DFT results

When a substrate-free HfO$_2$ film 6 cation layers thick, cut parallel to the (101) plane of the tetragonal P42/nmc crystal (indexed on a 3.6 × 3.6 × 5.2 Å cell, with 2 H2O taken up on each face, doped with 2 Al for Hf and 1 O vacancy per 45 Å² cell, dopants in the middle layers) is calculated with LDA on r2SCAN+rVV10 geometries (remark: not checked against measurements; sensitive to the arrangement of H; its sign can depend on which middle layer the dopants took), the ΔE$_{vac}$(doped) − ΔE$_{vac}$(undoped), both taken as the originally higher-E$_{vac}$ face minus the originally lower one is -0.87 eV.
When CoSi [P213] (B20 structure) is calculated with DFT-PBEsol, the a is 4.388 Å. Measurements on CoSi (P213) find a = 4.447 Å (FeSi type (B20), X-ray diffraction).
We ran RPBE//rev-vdW-DF2 on the reaction MoCp(CO)2(NO)* → Mo(cyclo[CCHCHCHCH])(CO)2(NO)* + H* on Mo(110) precovered with 9.1 CO per nm² (1.75 nm² cell) (remark: the barrier may be too high, as the path starts above the reactants' lowest state; the layer rearranges into a higher form than its reference, and a lower one may exist; any barrier to entering the layer is left out) and found that its transition-state energy relative to the gas-phase reactant is 1.97 eV.
We ran DFT (r2SCAN) on Ni at the Σ7 (0001) twist grain boundary in hcp Ru (substituting for Ru 3.2 Å from the boundary plane, one solute atom per 1.33 nm²) (remark: this method missed its lab check) and found that its energy of the segregated solute minus that of the solute on a substitutional site in bulk Ru is 0.03 eV.
When a C atom (bonded to H and 2 N; C-N 1.33 Å) of intact adsorbed 1,2,4-triazole on hydroxylated anatase TiO2(001), with 4.7 terminal OH per nm² (coverage 0.78 per nm²) is calculated with r2SCAN+rVV10 (remark: the real surface's full reconstruction is left out), the d_C-H is 1.08 Å and the vertical distance above the highest heavy atom of the adsorbate-free surface is 2.4 Å.
We ran r2SCAN+rVV10 with HSE06 band edges on Cr on W's site in 2H-WS2 [P63/mmc] (remark: unreliable, as a larger cell changes the relaxation energy greatly; this method missed its lab check on levels) and found that its reorganization energy for hole capture by the q = -1 defect is 0.12 eV.
We ran DFT (r2SCAN) on a Zn atom (bonded to 4 O at 1.94 to 2.01 Å) in a-In–Ga–Zn–O with cation ratio In:Ga:Zn = 2:3:1 (defect-free, quenched sample 8) (remark: such values missed their lab check; a learned potential made the glass) and found that its ⁶⁷Zn quadrupolar coupling constant C_Q is 14.9 MHz and its asymmetry parameter of the nuclear quadrupole interaction is 0.87.
We ran harmonic transition-state theory on r2SCAN+rVV10//rev-vdW-DF2 on the surface reaction cyclo[C(CH$_2$CH$_3$)(SiCl$_2$)CHCHCHCH]* → (EtCp)* + SiCl$_2$* over Ni/Si-terminated NiSi(010), axis setting b < a < c (remark: the same calculation in rev-vdW-DF2 missed its lab check on barriers) and found that its lg(k$_{fwd}$/s⁻¹) at 200 °C is 0.8, its lg(k$_{fwd}$/s⁻¹) at 300 °C is 3.0, its lg(k$_{fwd}$/s⁻¹) at 400 °C is 4.5 and its base-10 logarithm of the per-site reverse rate constant in s⁻¹ at 300 °C and unit coverages is -2.0.
When an ordered monolayer of the sulfonic acid C18H38O3S (R-SO3H → RSO3* + H*, R = octadecyl, H* on a surface anion) on clean rutile GeO$_2$(110) slab (4.2 molecules per nm², 3 per cell) is calculated with rev-vdW-DF2 (remark: this kind of calculation missed its lab check; sensitive to the slab's thickness; such tilts were far too large; not every molecule is bonded to the surface; protons moved, so the layer isn't quite the equation's product), the average chain tilt angle with respect to the surface normal is 41.3 °.
We ran ωB97X-D3(BJ) on the gas-phase reaction Ga(C$_2$H$_5$)$_2$(OH) + H$_2$O → Ga(C$_2$H$_5$)(OH)$_2$ + C$_2$H$_6$ and found that its change in entropy from reactants to products at 298 K and 1 bar is -1.8 J/(mol K) and its zero-point vibrational energy contribution to the heat of reaction is 6.2 kJ mol⁻¹.
When an ordered monolayer of the alcohol C4H10O (R-OH → RO* + H*, R = butyl, H* on a surface anion) on bare Ga$_2$O$_3$(010) in its β phase (4.37 molecules per nm², 3 per cell) is calculated with rev-vdW-DF2 (remark: this kind of calculation missed its lab check; such changes were mostly too negative; includes a rearrangement of the surface), the Φ$_{coated}$ − Φ$_{uncoated}$ (step in E$_{vac}$ at zero band bending) is -1.25 eV.
When a surface Hf atom (bonded to 6 O; 0.9 Å below the adsorbate-free surface's top heavy atom) beside reacted Si2H6 (split into H5Si2 (on Hf and O) and H (on Hf)) on pristine (001) facet of m-HfO$_2$ (coverage 0.95 per nm²) is calculated with r2SCAN ΔSCF on r2SCAN+rVV10 geometries (remark: its lab check passed, but had no case like this; the surface is metastable, as it has a lower form; its calibration, in a metal, may not carry over; other products may be lower; less sure for a transition metal in a compound), the Hf 4f7/2 binding energy (referenced to the vacuum level of the adsorbate-free surface, calibrated to one measured line) is 22.08 eV.